First-principles data

formula  system  functional  remark  result
free pair of neutral sulfur and iodine atoms  lowest potential curve found, separated-atom asymptote set to zero  scalar-relativistic r2SCAN  not checked against measurements  two-body interaction energy at 1.2 Å separation 71.31 eV; two-body interaction energy at 1.3 Å separation 47.33 eV; two-body interaction energy at 1.4 Å separation 30.44 eV; two-body interaction energy at 1.5 Å separation 18.76 eV; two-body interaction energy at 1.6 Å separation 10.85 eV; two-body interaction energy at 1.8 Å separation 2.158 eV
an isolated pair of neutral Y and Pb atoms  lowest electronic state found, relative to the separate atoms  scalar-relativistic CCSD(T)  not checked against measurements  two-body interaction energy at 0.35 Å separation 10793.6 eV; two-body interaction energy at 0.5 Å separation 3731.7 eV; two-body interaction energy at 0.6 Å separation 2055.3 eV; two-body interaction energy at 0.7 Å separation 1213.2 eV; two-body interaction energy at 0.8 Å separation 734.5 eV; two-body interaction energy at 0.9 Å separation 453.9 eV
free pair of neutral potassium and technetium atoms  lowest potential curve found, separated-atom asymptote set to zero  scalar-relativistic MP2  not checked against measurements  two-body interaction energy at 2.2 Å separation 1.343 eV
free pair of neutral argon and gold atoms  lowest potential curve found, separated-atom asymptote set to zero  scalar-relativistic ωB97M-V  not checked against measurements  two-body interaction energy at 0.3 Å separation 8229.2 eV; two-body interaction energy at 0.35 Å separation 5538.3 eV; two-body interaction energy at 0.4 Å separation 3838.0 eV; two-body interaction energy at 0.45 Å separation 2717.8 eV; two-body interaction energy at 0.5 Å separation 1971.6 eV; two-body interaction energy at 0.6 Å separation 1109.5 eV
free pair of neutral hydrogen and platinum atoms  lowest potential curve found, separated-atom asymptote set to zero  scalar-relativistic MP2  not checked against measurements; lacks spin-orbit coupling, which matters here  two-body interaction energy at 1 Å separation 3.735 eV; two-body interaction energy at 1.1 Å separation 0.110 eV; two-body interaction energy at 1.2 Å separation -1.953 eV; two-body interaction energy at 1.3 Å separation -3.031 eV
free pair of neutral helium and rhenium atoms  lowest potential curve found, separated-atom asymptote set to zero  scalar-relativistic Hartree-Fock  not checked against measurements; lacks spin-orbit coupling, which matters here  two-body interaction energy at 3.25 Å separation 0.075 eV
free pair of neutral tantalum and thallium atoms  lowest potential curve found, separated-atom asymptote set to zero  scalar-relativistic Hartree-Fock  not checked against measurements  two-body interaction energy at 1 Å separation 336.1 eV; two-body interaction energy at 1.1 Å separation 215.1 eV
isolated neutral In–In atom pair  lowest potential curve found, separated-atom asymptote set to zero  scalar-relativistic LDA  not checked against measurements  two-body interaction energy at 2.4 Å separation -1.314 eV; two-body interaction energy at 2.6 Å separation -1.639 eV
free pair of neutral iron and osmium atoms  lowest potential curve found, separated-atom asymptote set to zero  scalar-relativistic PBE0  not checked against measurements; lacks spin-orbit coupling, which matters here  two-body interaction energy at 1.6 Å separation 3.855 eV; two-body interaction energy at 1.8 Å separation 0.201 eV; two-body interaction energy at 2 Å separation -1.347 eV
an isolated pair of neutral He and Y atoms  lowest electronic state found, relative to the separate atoms  scalar-relativistic Hartree-Fock  not checked against measurements  two-body interaction energy at 0.3 Å separation 707.9 eV; two-body interaction energy at 0.35 Å separation 513.6 eV; two-body interaction energy at 0.4 Å separation 380.0 eV; two-body interaction energy at 0.45 Å separation 283.8 eV; two-body interaction energy at 0.5 Å separation 213.9 eV; two-body interaction energy at 0.6 Å separation 126.1 eV
free pair of neutral manganese and iron atoms  lowest potential curve found, separated-atom asymptote set to zero  scalar-relativistic Hartree-Fock  not checked against measurements  two-body interaction energy at 0.2 Å separation 11824.2 eV; two-body interaction energy at 0.25 Å separation 7161.2 eV; two-body interaction energy at 0.3 Å separation 4592.4 eV; two-body interaction energy at 0.35 Å separation 3112.8 eV; two-body interaction energy at 0.4 Å separation 2206.8 eV; two-body interaction energy at 0.45 Å separation 1574.8 eV
an isolated pair of neutral Co and I atoms  lowest electronic state found, relative to the separate atoms  scalar-relativistic PBE0  not checked against measurements  two-body interaction energy at 1.3 Å separation 40.66 eV; two-body interaction energy at 1.4 Å separation 25.53 eV; two-body interaction energy at 1.5 Å separation 15.68 eV; two-body interaction energy at 1.6 Å separation 9.044 eV; two-body interaction energy at 1.8 Å separation 1.718 eV; two-body interaction energy at 2 Å separation -1.391 eV
free pair of neutral tungsten and rhenium atoms  lowest potential curve found, separated-atom asymptote set to zero  scalar-relativistic ωB97M-V  not checked against measurements; lacks spin-orbit coupling, which matters here  two-body interaction energy at 1.1 Å separation 160.2 eV; two-body interaction energy at 1.2 Å separation 94.68 eV; two-body interaction energy at 1.3 Å separation 54.80 eV; two-body interaction energy at 1.4 Å separation 30.47 eV; two-body interaction energy at 1.5 Å separation 15.81 eV; two-body interaction energy at 1.6 Å separation 7.178 eV
free pair of neutral xenon and tungsten atoms  lowest potential curve found, separated-atom asymptote set to zero  scalar-relativistic ωB97M-V  not checked against measurements; lacks spin-orbit coupling, which matters here  two-body interaction energy at 1.2 Å separation 141.7 eV; two-body interaction energy at 1.3 Å separation 96.96 eV; two-body interaction energy at 1.4 Å separation 66.20 eV; two-body interaction energy at 1.5 Å separation 44.86 eV; two-body interaction energy at 1.6 Å separation 30.39 eV; two-body interaction energy at 1.8 Å separation 13.93 eV
free pair of neutral hydrogen and titanium atoms  lowest potential curve found, separated-atom asymptote set to zero  scalar-relativistic ωB97M-V  not checked against measurements  two-body interaction energy at 0.05 Å separation 4497.1 eV; two-body interaction energy at 0.07 Å separation 2869.4 eV; two-body interaction energy at 0.1 Å separation 1712.2 eV; two-body interaction energy at 0.125 Å separation 1213.6 eV; two-body interaction energy at 0.15 Å separation 906.9 eV; two-body interaction energy at 0.2 Å separation 560.6 eV
free pair of neutral helium and cadmium atoms  lowest potential curve found, separated-atom asymptote set to zero  scalar-relativistic CCSD(T)  not checked against measurements  two-body interaction energy at 0.07 Å separation 11192.7 eV; two-body interaction energy at 0.1 Å separation 6494.7 eV; two-body interaction energy at 0.125 Å separation 4480.1 eV; two-body interaction energy at 0.15 Å separation 3254.6 eV; two-body interaction energy at 0.2 Å separation 1927.0 eV; two-body interaction energy at 0.25 Å separation 1253.6 eV
free pair of neutral krypton and cesium atoms  lowest potential curve found, separated-atom asymptote set to zero  scalar-relativistic ωB97M-V  not checked against measurements  two-body interaction energy at 2.2 Å separation 6.279 eV; two-body interaction energy at 2.4 Å separation 3.382 eV; two-body interaction energy at 2.6 Å separation 1.786 eV; two-body interaction energy at 2.8 Å separation 0.923 eV; two-body interaction energy at 3 Å separation 0.467 eV; two-body interaction energy at 3.25 Å separation 0.196 eV
an isolated pair of neutral Al and Sn atoms  lowest electronic state found, relative to the separate atoms  scalar-relativistic ωB97M-V  not checked against measurements  two-body interaction energy at 0.2 Å separation 11476.9 eV; two-body interaction energy at 0.25 Å separation 7068.9 eV; two-body interaction energy at 0.3 Å separation 4698.6 eV; two-body interaction energy at 0.35 Å separation 3275.5 eV; two-body interaction energy at 0.45 Å separation 1666.1 eV; two-body interaction energy at 0.5 Å separation 1228.2 eV
free pair of neutral beryllium and molybdenum atoms  lowest potential curve found, separated-atom asymptote set to zero  scalar-relativistic r2SCAN  not checked against measurements  two-body interaction energy at 0.8 Å separation 83.90 eV; two-body interaction energy at 0.9 Å separation 51.74 eV; two-body interaction energy at 1 Å separation 32.11 eV; two-body interaction energy at 1.1 Å separation 20.37 eV; two-body interaction energy at 1.2 Å separation 13.45 eV; two-body interaction energy at 1.3 Å separation 9.195 eV
an isolated pair of neutral Rb and Tl atoms  lowest electronic state found, relative to the separate atoms  scalar-relativistic PBE0  not checked against measurements  two-body interaction energy at 0.35 Å separation 10194.4 eV; two-body interaction energy at 0.4 Å separation 7039.9 eV; two-body interaction energy at 0.45 Å separation 4953.9 eV; two-body interaction energy at 0.5 Å separation 3528.5 eV; two-body interaction energy at 0.6 Å separation 1919.2 eV; two-body interaction energy at 0.7 Å separation 1127.9 eV
an isolated pair of neutral Y and Cs atoms  lowest electronic state found, relative to the separate atoms  scalar-relativistic r2SCAN  not checked against measurements  two-body interaction energy at 1.4 Å separation 67.53 eV; two-body interaction energy at 1.5 Å separation 47.78 eV; two-body interaction energy at 1.6 Å separation 34.05 eV; two-body interaction energy at 1.8 Å separation 17.41 eV; two-body interaction energy at 2 Å separation 8.761 eV; two-body interaction energy at 2.2 Å separation 4.234 eV
an isolated pair of neutral Sn and Lu atoms  lowest electronic state found, relative to the separate atoms  scalar-relativistic Hartree-Fock  not checked against measurements  two-body interaction energy at 0.9 Å separation 426.4 eV; two-body interaction energy at 1 Å separation 271.1 eV; two-body interaction energy at 1.1 Å separation 178.3 eV; two-body interaction energy at 1.2 Å separation 119.5 eV; two-body interaction energy at 1.3 Å separation 80.79 eV; two-body interaction energy at 1.4 Å separation 54.80 eV
an isolated pair of neutral Mo and Ta atoms  lowest electronic state found, relative to the separate atoms  scalar-relativistic ωB97M-V  not checked against measurements; lacks spin-orbit coupling, which matters here  two-body interaction energy at 1.8 Å separation -0.776 eV; two-body interaction energy at 2 Å separation -2.343 eV
free pair of neutral vanadium and tantalum atoms  lowest potential curve found, separated-atom asymptote set to zero  scalar-relativistic MP2  not checked against measurements; lacks spin-orbit coupling, which matters here  two-body interaction energy at 1.1 Å separation 65.74 eV